| formula | case | method | remark | O 1s core-level binding energy (CLBE, from the surface's pre-adsorption vacuum level, aligned to one measured peak) [eV] | ΔE<sub>B</sub>(O 1s) relative to the substrate line [eV] |
|---|---|---|---|---|---|
| OH-terminated amorphous HfO<sub>2</sub> (6.7 OH nm⁻²) | O atom (bonded to C, and to 2 Hf of the surface) of intact adsorbed butanal, coverage 0.84 per nm² | PBEsol ΔSCF on r²SCAN+rVV10 geometries | its lab check passed, but had no case like this; one small patch, and a learned potential made the glass; a bond of the surface opens | 535.98 | 1.47 |